| Compound | Space group | Case | Method | Calculated energy band gap [eV] |
|---|---|---|---|---|
| AlTaO₄ (aluminum orthotantalate) | I4₁md | (110) surface, film thickness 6.9 Å | HSE06@PBE | 5.39 |